- monoclinic La4NSe2S (P2/m): r2SCAN+rVV10 interband ε2 (0.5 eV) 39, interband ε2 (0.75 eV) 41, interband ε2 (1 eV) 22, interband ε2 (1.25 eV) 12, interband ε2 (1.5 eV) 6.0, interband ε2 (2 eV) 2.0
- YMgPtZn (F-43m): r2SCAN interband ε2 (0.5 eV) 73, interband ε2 (0.75 eV) 52, interband ε2 (1 eV) 24, interband ε2 (1.25 eV) 12, interband ε2 (1.5 eV) 7.8, interband ε2 (2 eV) 4.6